- AgYSrSSe<sub>2</sub> (Cmcm, no. 63), (110) surface, thickness t = 11.8 Å: HSE06 specific surface energy 0.62 J/m²
- Ti6Ga2Se (Fm-3m): vdW-DF-cx calculated bandgap energy 0.21 eV
- CuPt-ordered Ga<sub>2</sub>PAs (R3m, no. 160), (11-20) surface, thickness t = 3.9 Å: LDA electron affinity (EA) 3.98 eV
- MgPSe<sub>3</sub>, Si on the P site in a sheet, 7.14% Si-doped: r2SCAN+D4 (remark: doubtful: the moment doesn't fit the electron count, so bands are partly filled on this k-mesh) total magnetization of the cell 0.500 μB, largest on-site spin moment 0.033 μB
- HgAg<sub>2</sub>SiSeTe<sub>3</sub> (Cm, no. 8), (010) surface, thickness t = 13.1 Å: HSE06 calculated bandgap energy 1.54 eV
- BiKTe<sub>2</sub> (R-3m, no. 166), (10-10) surface, thickness t = 7.8 Å: r2SCAN average nearest-neighbour interatomic distance 3.057 Å, distance between the top and bottom atomic planes of the slab 8.852 Å, shortest interatomic distance 2.862 Å
- Ir<sub>2</sub>VTeSe<sub>5</sub> (Cm, no. 8): r2SCAN (remark: doubtful: a missing or small moment may come from starting with too little spin, or none) alloy formation enthalpy from the C2/m parent compounds VIr<sub>2</sub>Te<sub>6</sub> and VIr<sub>2</sub>Se<sub>6</sub> -9.028 meV/atom
- Zr<sub>3</sub>HfN<sub>2</sub> (Cmmm, no. 65), Mo on the Hf site, 1 out of 4: PBEsol D(E) averaged from about 0.4 eV below to about 0.4 eV above E<sub>F</sub> 0.478 states/eV per atom
- CaGeO3 (C2/c), (001) surface, 8.0 Å film: MS0 ionisation energy 5.82 eV
- MoTi<sub>4</sub> (I4/m, no. 87), (110) surface, thickness t = 10.1 Å: HSEsol (remark: doubtful: it includes the strain energy of another functional's geometry) specific surface energy 1.85 J/m²
- InAgCu<sub>2</sub>Ba (I4mm, no. 107): PBEsol formation energy per atom -0.08 eV per atom
- Ta<sub>5</sub>Zr<sub>3</sub>C<sub>8</sub> (Cm, no. 8), neutral Zr on the Ta site (site 3 of 5), simulation box of 48 atoms: PBEsol D(E) averaged from about 0.4 eV below to about 0.4 eV above E<sub>F</sub> 0.270 states/eV per atom
- TlCs<sub>2</sub>As (P2<sub>1</sub>/m, no. 11), Hg on the Tl site, 25% Hg-doped: SCAN (remark: doubtful: the moment doesn't fit the electron count, so bands are partly filled on this k-mesh) total magnetization of the cell 0.574 μB, largest on-site spin moment 0.048 μB
- PdBaAs (P-6m2, no. 187): HISS calculated bandgap energy 0.00 eV
- Al<sub>3</sub>GaN<sub>3</sub>As (P3m1, no. 156), (11-20) surface, thickness t = 8.2 Å: HSE06 (remark: doubtful: it includes the strain energy of another functional's geometry) specific surface energy 0.56 J/m²
- Sc<sub>8</sub>Si (I4/mmm, no. 139): r2SCAN formation energy per atom -0.11 eV per atom
- Al<sub>2</sub>In<sub>5</sub>Sb<sub>7</sub> (P1, no. 1): r2SCAN calculated max. energy gap near E<sub>F</sub> 0.460 eV, calculated highest occupied to lowest unoccupied eigenvalue gap 0.460 eV
- BeLiN (P2<sub>1</sub>/c, no. 14), (001) surface, thickness t = 9.4 Å: r2SCAN+D3(BJ)-ATM ionisation energy 5.12 eV
- A15 Mo3Si (Pm-3n), In substituting for Si, 1 in 8: SCAN+rVV10 (remark: doubtful: it includes the strain energy of another functional's geometry) energy of substitution 1.85 eV
- Ni<sub>3</sub>CoY<sub>2</sub>Si<sub>3</sub>Ge (P-4m2, no. 115): PET-OMat-S (machine-learned potential) mean atomic volume 15.1 Å3/atom
- Zn<sub>2</sub>Co<sub>3</sub>Ge<sub>2</sub> (R-3m, no. 166), (0001) surface, thickness t = 19.3 Å: r2SCAN average nearest-neighbour interatomic distance 2.392 Å, distance between the top and bottom atomic planes of the slab 17.76 Å, shortest interatomic distance 2.294 Å
- BiHgBaNa (F-43m, no. 216): PET-MAD-S 1.6+D3(BJ) (machine-learned potential) (remark: without LO-TO splitting) highest Γ-point phonon frequency 121 1/cm
- Ti4Nb2CN5 (C2/m): HSE06 (remark: doubtful: it includes the strain energy of another functional's geometry) formation energy per atom -1.49 eV per atom
- Zn<sub>5</sub>CuIr<sub>2</sub> (I4/mmm, no. 139): r2SCAN+SOC (remark: doubtful) D(E) averaged from about 0.4 eV below to about 0.4 eV above E<sub>F</sub> 0.328 states/eV per atom